Calculated properties

formula & space group & theory & result & measured \\
\hline
Sr2AlAsO6 & Fm-3m & DFT-r2SCAN & atomic volume 10.7 Å³/atom & - \\
Li2Mg5Ni3O10 & C2/m & DFT-r2SCAN & ΔHf -2.20 eV atom⁻¹ & - \\
wurtzite CdS & P63mc & DD-RSH-CAM with spin-orbit coupling & calculated bandgap energy 2.77 eV & band gap = 2.42 eV (wurtzite, at Γ) \\
NaLuO2 & R-3m & DFT-HSE06 & calculated bandgap energy 5.59 eV & - \\